* Zr₂Pd₂GaBi in I4̄2d, no. 122: r2SCAN meta-GGA calculated band gap 0.56 eV
* NaMo₂SbO₈ in C2, no. 5: HSE06 hybrid DFT calculated band gap 3.42 eV